Computed values

We ran r2SCAN+rVV10 on CrSe2 in P-3m1 and found that its lattice constant a is 3.521 Å, its lattice constant c is 5.655 Å, its density is 5.743 g/cm³, its mean distance to the nearest neighbour is 2.486 Å and its mean distance from Cr to its 6 nearest neighbours is 2.486 Å. Measurements on it find a = 3.399, c = 5.915 Å (octahedral coordination).